Simulation summary

At the PBEsol on HSE06 geometries level, a pair made of Ge on a lattice site and S on a lattice site (Ge_C–S_C) in cubic carbon (C) (No. 227) (charge -1, spin 1/2, about Cs symmetry, nucleus: S with 3 C at 1.71 to 1.97 Å and 1 Ge at 1.98 Å, part of the defect, 1.97 Å from the atom with the most spin) shows an e²Qq/h of ³³S of -14.6 MHz and a net spin within the atom's Voronoi cell of 0.227 electrons.

At the r2SCAN on HSE06 geometries level, a pair made of S incorporated on the C sublattice and a C self-interstitial (S_C–C_i) in 4H-silicon carbide (4H polytype, charge +1, spin 1/2, on the hexagonal site of C, about C1 symmetry, nucleus: S with 4 Si at 2.14 to 2.20 Å, part of the defect, 2.68 Å from the atom with the most spin) shows an e²Qq/h of ³³S of 4.72 MHz and a net spin within the atom's Voronoi cell of 0.021 electrons.